DFT results

Task: estimate the r2SCAN+rVV10 on rescaled rev-vdW-DF2 geometries result for W-substituted C54-TiSi$_2$(131) (one Ti site, 0.6 Å below the Si/Ti-terminated surface) (lattice constants ordered a < b < c) (remark: the same calculation in rev-vdW-DF2 missed its lab check on pure metals).
Answer: substitution energy (W taken from solid W, Ti returned to solid Ti) 0.59 eV and segregation energy (from the like site 4.6 Å deep, negative if this site is favored) -0.02 eV

Q: What does ωB97M(2)//PBE0-D3(BJ) give for the gas-phase reaction [BaMe2]2 → 2 BaMe2 (remark: not checked against measurements)?
A: The dissociation enthalpy at 298 K is 211.3 kJ/mol.

Task: estimate the transition-state theory on optB88-vdW//r2SCAN+rVV10 result for the reaction O-H* + Ru(cymene)(chd) → O-Ru(chd)(cymene·H)* (Ru(cymene)(chd) = (1,3-cyclohexadiene)(p-cymene)ruthenium) at a full inhibitor layer of (dimethylamino)trimethylsilane (bound by SiMe3(NMe2) + H* → SiC3H9* + C2H7N; 2.8 per nm²) on a-SiO$_2$ with a surface OH coverage of 4.1 per nm² (A = 1.45 nm², P = 10 Pa) (remark: not checked against measurements; from a constrained structure, not a true saddle; includes a rearrangement of the surface; one patch of a glass that a learned potential made; the final products' energy is unknown; the slab has a lower form; with estimated vibrations).
Answer: log10 of the net rate per site in s⁻¹, ignoring competing reactions (150 °C) -43.2, log10 of the net rate per site in s⁻¹, ignoring competing reactions (250 °C) -35.5 and log10 of the net rate per site in s⁻¹, ignoring competing reactions (350 °C) -30.2

Q: What does r2SCAN+rVV10//rev-vdW-DF2 give for the nickel monosilicide(101) surface (No. 62) (outer planes as cut: Si/Si/Si/Si at depths of 0.0/0.6/1.4/2.0 Å, axes: 5.2 × 3.4 × 5.6 Å) (remark: not checked against measurements)?
A: The surface energy (at mid-range chemical potentials) is 2.7 J/m².

Task: estimate the r2SCAN+rVV10 result for a Pca2_1 ZrO$_2$ (011) slab in vacuum (4 cation layers) (polar axis ∥ c, 1×2 cell (76 Å²), 1 O²⁻ per cell adsorbed on the (+) face and as many removed from the (−) face, signs from as-cut P) (remark: not checked against measurements; the film left that phase as it relaxed, and what it became depends on the search).
Answer: change from the bulk in the spacing between cation layers 1 and 2 (counted from the polarization's positive face) -42.8 %, change from the bulk in the spacing between cation layers 2 and 3 (counted from the polarization's positive face) 38.7 % and change from the bulk in the spacing between cation layers 3 and 4 (counted from the polarization's positive face) -25.6 %

Q: What does r2SCAN give for wurtzite AlN doped with 8.33% Sc on the cation sites ((0001) film, 0% biaxial strain, one Al$_{44}$Sc$_4$N$_{48}$ SQS) (remark: the same calculation in r2SCAN+rVV10 missed its lab check)?
A: The optical permittivity perpendicular to c is 4.38 and the optical permittivity along c is 4.58.

Task: estimate the harmonic transition-state theory on r2SCAN+rVV10//rev-vdW-DF2 result for the reaction Ru(EtCp)2* → Ru(cyclo[C(CHCH3)CHCHCHCH])(EtCp)* + H* on Ru(0001) precovered with 3.8 NH per nm² (slab area 1.59 × 10⁻¹⁴ cm² per cell) (remark: the same calculation in rev-vdW-DF2 missed its lab check on clean surfaces' barriers; any barrier to entering the layer is left out; may be too fast, as any rise to the separated fragments isn't counted).
Answer: log10 of the reaction probability per collision from the gas (300 °C, if the layer doesn't block it) 0.0

Task: estimate the r2SCAN+rVV10 result for Ba$_2$HfO$_4$ (Ruddlesden-Popper) (sp. gr. I4/mmm, zero external stress, indexed on the ideal Ruddlesden-Popper cell, b ≥ a) (remark: not checked against measurements).
Answer: mean bond angle at the anions that join octahedra 180.0 degrees

Task: estimate the ωB97M-V//ωB97X-D3(BJ) result for the gas-phase dissociation GeH3(OSiMe3) → GeH3 + OSiMe3 (remark: not checked against measurements).
Answer: bond dissociation energy at 0 K 4.38 eV

Task: estimate the PBEsol on HSE06 geometries result for the (N$_\text{O}$ + H$_\text{i}$) complex in monoclinic hafnium(IV) oxide (charge +1, spin 1/2, on the O site with 3 Hf at a mean 2.08 Å, about C1 symmetry, nucleus: N with 1 H at 1.03 Å and 3 Hf at 2.17 to 2.50 Å, part of the defect and with the most spin) (remark: this charge is never the stable one).
Answer: isotropic ¹⁴N hyperfine coupling a 17.6 MHz, axial ¹⁴N hyperfine coupling b (A∥ = a + 2b) 30.2 MHz and net spin on the atom (in its Voronoi cell) 0.596 electrons

Task: estimate the r2SCAN+rVV10 result for a shorted SrIrO$_3$(001)/KNbO$_3$(001)/SrIrO$_3$(001) MFM stack (tetragonal P4mm ferroelectric, IrO$_2$ electrode termination) (17 cation planes thick, ending in KO, cubic perovskite SrIrO3 strained to fit the film, abrupt single-domain model, at the interface that the polarization points away from) (remark: not checked against measurements).
Answer: distance from the film's outermost cations to the electrode's first plane 2.06 Å, buckling of the electrode's first plane 0.23 Å, Bader charge of the nearer half of the electrode 0.63 e/nm², mean Bader charge of the film's outermost O -1.05 e and greatest height of the film's O beyond its outermost cations -0.01 Å

Task: estimate the DLPNO-CCSD(T)/CBS//B3LYP-D4 plus ωB97M-V/SMD solvation result for the aqueous cleavage of the Al-O bond of [C2H8AlO8]⁺ (SMILES O=C1[O][Al+:1](<-[OH2])(<-[OH2])(<-[OH2])(<-[OH2:2])[O]C1=O, between its mapped atoms) by water (3 further explicit waters, in pure water, water exchange) (remark: this method missed its lab check).
Answer: Gibbs energy of the reactant complex relative to the separated reactants (25 °C) -10.7 kJ/mol, Gibbs energy of the transition state relative to the separated reactants (Al-O breaks, 25 °C) 26.5 kJ/mol and Gibbs energy of the product complex relative to the separated reactants (25 °C) -15.0 kJ/mol

Q: What does scalar-relativistic CCSD(T) give for a single gas-phase pair of neutral Mn and Nb atoms (lowest potential curve found, separated-atom asymptote set to zero) (remark: not checked against measurements)?
A: The interaction energy (0.8 Å apart) is 289.6 eV, the interaction energy (0.9 Å apart) is 163.3 eV, the interaction energy (1 Å apart) is 93.66 eV and the interaction energy (1.8 Å apart) is -1.248 eV.

Task: estimate the RPBE//rev-vdW-DF2 result for the reaction Al(EtCp)I2* → Al(EtCp)I* + I* on Al/Co-terminated CoAl(110) (remark: the barrier may be far too high, as the path may not begin at the reactant's lowest pose).
Answer: energy of the transition state relative to the gas-phase reactant -0.82 eV

Q: What does ωB97M-V//ωB97X-D3(BJ) give for dissociative electron ionisation of an isolated MoHF$_4$ molecule giving neutral MoF$_4$, H⁺ and 2 outgoing electrons (remark: not checked against measurements)?
A: The thermochemical threshold energy at 0 K is 15.19 eV.

Q: What does ωB97M(2)//PBE0-D3(BJ) give for the gas-phase reaction SbMe2(OiPr) → SbMe2 + OiPr (remark: not checked against measurements)?
A: The bond dissociation enthalpy at 298 K is 306.7 kJ/mol.

Q: What does LDA on r2SCAN geometries give for the γ-line for a rigid shift of 1/2[110] on the (001) plane of zinc telluride (No. 216) (interplanar spacing 1.53 Å at the slip plane) (remark: not checked against measurements)?
A: The unstable stacking fault energy (also relaxed sideways) is 1397 mJ/m².

Q: What does PW6B95-D3(BJ)//ωB97X-D3(BJ) give for the reactant complex of the gas-phase ligand exchange Ti(CH3)2Cp2 + AlH3 → TiH(CH3)Cp2 + AlH2(CH3) (in the singlet electronic state) (remark: not checked against measurements)?
A: The enthalpy at 298 K relative to the separated reactants is -53.6 kJ/mol.

Task: estimate the RPBE result for Co substituting for Cu at the (211) twin boundary in θ-CuAl2 (1.36 at/nm² of solute) (remark: not checked against measurements; may include another fault beside the boundary).
Answer: segregation energy from the same sort of site in bulk CuAl2 (negative if bound) (most stable site) -0.28 eV

Task: estimate the PBEsol ΔSCF on r2SCAN+rVV10 geometries result for a surface Mo atom (bonded to 10 Mo, and to Cl of the adsorbate; level with the adsorbate-free surface's top heavy atom; one of 6 alike) beside reacted GaCl3 (split into Ga (on Mo) and 3 × Cl (on Mo)) on adsorbate-free Mo (110) facet (coverage 0.89 × 10¹⁴ cm⁻²) (remark: its lab check passed, but had no case like this; other products may be lower).
Answer: core-level Mo 3d5/2 binding energy (from the Fermi level, calibrated to one measured line) 227.74 eV and core-level Mo 3d5/2 binding-energy shift (relative to the substrate's own line) -0.16 eV

Q: What does r2SCAN+rVV10 give for Rh cluster with 5 atoms on Ir(111) (no reaction with the surface) (remark: this method missed its lab check; its magnetic state differs between methods)?
A: The energy of the heaped or upright form less the flat-lying form is 1.08 eV.

Q: What does LAK + Landauer transport give for Cu substituting for Al at the Σ5 (310)[001] symmetric tilt grain boundary in L12 Al3Sc (1.89 solute atoms per nm²) (remark: the same calculation in r2SCAN missed its lab check on pure metals' clean boundaries; may not be converged)?
A: The specific resistance added to the clean boundary's is 0.14 fΩ m², the specific resistance is 1.95 fΩ m², the mean electron reflection probability is 52.9 % and the Landauer conductance per area is 0.2717 ×10¹⁵ S/m².

Q: What does r2SCAN + harmonic transition-state theory give for intact Ga–O bond near the amorphous HfO$_2$/amorphous InGa$_3$Zn$_2$O$_8$ interface (1.6 Å into the amorphous InGa3Zn2O8 from interface 2, total charge 0, reaction: among the atoms of Ga-O + H2, a step that breaks Ga-O, In-O, In-O, Hf-O, Hf-H and H-H and forms In-H, O-Hf and O-H) (remark: one path at one site in one model; a more direct path may be much lower; the products have a lower arrangement; only H's modes are counted; no tunnelling; not checked against measurements)?
A: The kinetic isotope effect on the reverse rate, hydrogen over deuterium (at 125 °C) is 2.2 and the kinetic isotope effect on the reverse rate, hydrogen over deuterium (at 400 °C) is 1.8.

Task: estimate the r2SCAN result for an O atom (bonded to 3 In and 1 Zn at 1.91 to 2.41 Å) in amorphous InGaZnO4 of low density (5.24 g/cm³) (defect-free, quenched sample 3) (remark: such values missed their lab check; a learned potential made the glass).
Answer: quadrupole coupling C_Q of ¹⁷O 2.59 MHz and field-gradient asymmetry η 0.73

Q: What does HSE06 give for P$_\text{B}$ in cubic boron nitride (charge state q = 0) (remark: from a small supercell, whose images affect the defect strongly)?
A: The distance from P to N (the nearest N) is 1.65 Å, the stretching force constant between P and N (the nearest N) is 24.8 eV/Å², the distance from P to N (the 2nd to 3rd nearest N) is 1.66 Å, the stretching force constant between P and N (the 2nd to 3rd nearest N) is 22.5 eV/Å², the distance from P to N (the 4th nearest N) is 1.82 Å and the stretching force constant between P and N (the 4th nearest N) is 4.2 eV/Å².

Q: What does BEEF-vdW on rev-vdW-DF2 geometries give for an ordered monolayer of the phosphonic acid C4H11O3P (R-PO(OH)2 → RPO3H* + H*, R = butyl, H* on a surface anion) on (001) face of bare monoclinic WO$_3$ (remark: not checked against measurements; a small difference, which magnifies errors; at one density or more, protons moved, so the layer isn't quite the equation's product)?
A: The reaction energy per added molecule (on going from 1.84 to 3.69 per nm², negative if favourable) is -1.2 eV.

Q: What does PBE0-D3(BJ)//ωB97X-D3(BJ) give for the gas-phase dissociative ionization e⁻ + SnPhCl3 → SnPhCl2 + Cl⁺ + 2 e⁻ (remark: not checked against measurements)?
A: The thermochemical threshold energy at 0 K is 16.66 eV.

Task: estimate the r2SCAN result for Sn on In's site with added H near the interface of amorphous HfO2 on amorphous In2O3 (0.3 Å into the amorphous In2O3 from interface 1) (remark: one site in one model; shallow levels aren't counted; its depth differs with its charge).
Answer: stable charge across the gap of amorphous In2O3 2 e

Task: estimate the PBEsol result for Li$_2$AgSn$_2$ (No. 141) (geometry optimized at the r²SCAN level).
Answer: product ρλ of resistivity and mean free path (constant mean free path, along a) 19.4 ×10⁻¹⁶ Ω m², product ρλ of resistivity and mean free path (constant mean free path, along c) 28.6 ×10⁻¹⁶ Ω m² and product ρλ of resistivity and mean free path (constant mean free path, from the conductivity's mean over directions) 21.7 ×10⁻¹⁶ Ω m²

Q: What does DD-PBE0 give for the O-site F dopant in amorphous InGaZnO (In/Ga/Zn = 2/1/1) (mean of the values at the individual sites) (remark: a learned potential made the glass; not checked against measurements; some sites trap no further electrons; some of its traps are shallow in r2SCAN, and may ionise in a larger cell)?
A: The transition level below conduction band (+1/-1) is -0.49 eV.

Task: estimate the r2SCAN+rVV10 result for tetragonal (P42/nmc) Hf$_{0.5}$Zr$_{0.5}$O$_2$ doped with 18.8 at.% Si (cation basis) (zero external stress, random alloy modelled by one Hf$_{13}$Zr$_{13}$Si$_6$O$_{64}$ SQS) (remark: the tetragonal cell is distorted, and is tetragonal only on average).
Answer: volume per cation site 32.67 Å³

Task: estimate the rev-vdW-DF2 result for solid C15H30N3S6Sb (SMILES CCN(CC)C(=S)[S][Sb]([S]C(=S)N(CC)CC)[S]C(=S)N(CC)CC) (molecular solid, space group P21/c, 4 f.u. per primitive cell, ordered approximation to the disordered crystal).
Answer: density 1.583 g/cm³ and lattice constant along the unique axis 13.317 Å